DFT results

With MACE-MPA-0 (machine-learned potential), we obtain for Co3Pt2Al in P4/mmm, tetragonal a G_VRH of 92.91 GPa, a Young's modulus E in the Hill approximation of 241.6 GPa, a c11 of 358.6 GPa, a c12 of 95.14 GPa, a c13 of 170.4 GPa and a c33 of 233.2 GPa.